BiSbO₄ (space group P4̄m2, #115) by DFT (PBEsol) -> density of states N(E) averaged over approximately EF ± 0.2 eV 0.266 states/eV per atom
Cr₂NbN₃ (space group Immm, #71) by LAK -> density of states N(E) averaged over approximately EF ± 0.2 eV 0.238 states/eV per atom, spin polarization P close to the Fermi level -11.40 %, maximum atom-resolved spin moment 2.618 μ_B
CoNi₃Si₄ (space group Pm, #6), at 12 GPa by vdW-DF-cx -> density of states N(E) averaged over approximately EF ± 0.2 eV 0.280 states/eV per atom
Ti₂CN (space group P4/mmm, #123) by DFT-LDA -> density of states N(E) averaged over approximately EF ± 0.2 eV 0.302 states/eV per atom, mean carrier speed at the Fermi energy 6.155 10⁵ m/s